Compound & Space group & Case & Method & Remark & Result \\
\hline
Sn2GePb7 & R3m & - & GGA-PBEsol & - & density 7.717 g cm⁻³; mean distance to the closest neighbouring atom 2.879 Å; lattice constant a 4.739 Å; c-axis lattice parameter 58.43 Å; mean Pb-site bond distance (CN = 4) 2.924 Å \\
Cd₂Pb₂S₃Te & Pm & +3% [010] uniaxial strain & r²SCAN & without LO-TO splitting & top zone-centre optical mode 286 cm^-1 \\
Fe3CoB2 & Fmm2 & - & r²SCAN & - & magnetic moment per atom 1.40 μ_B/atom \\
Al₃In₂P₅ & I4̄m2 & - & GFN1-xTB (tight binding) & - & lowest q = 0 optical phonon frequency ν_opt (minus sign if imaginary) 49.65 cm^-1 \\
Hf2CuRh & P4/mmm & - & GGA-PBEsol & - & D(E) averaged from about 0.2 eV below to about 0.2 eV above E_F 0.972 states/eV per atom; average Fermi velocity 3.573 10⁵ m/s \\
Na₂KPO₃S & Cm & - & AFQMC & - & cohesive energy (E_coh) 4.325 eV/atom \\
NbLu₂KO₆ & R3 & - & r²SCAN & - & cell volume per atom 14.0 Å³ per atom \\
ZrTaGaC & P-3m1 & - & MACE-MPA-0 (machine-learned potential) & - & Hill shear modulus 89.50 GPa; isotropic Young's modulus in the Voigt–Reuss–Hill (VRH) scheme 223.5 GPa; second-order elastic constant C11 268.7 GPa; second-order elastic constant C12 93.87 GPa; second-order elastic constant C13 95.97 GPa; second-order elastic constant C33 228.6 GPa \\
In₂AuSrGe & I4mm & - & rVV10 & - & E_form -0.45 eV/atom \\
Be₂PN₃ & Cmc2₁ & P = 10 GPa & DFT-LDA & - & calculated direct band gap 4.918 eV \\
Ga₅InAs₆ & P31m & - & SCAN+rVV10 & - & cell volume per atom 23.4 Å³ per atom \\
Hf2Te3Se & Cm & - & PET-OMat-S (machine-learned potential) & doubtful: it includes the strain energy of another functional's geometry & HfSe₂–HfTe₂ mixing energy (P3̄m1 endmembers as reference) 1.980 meV/atom \\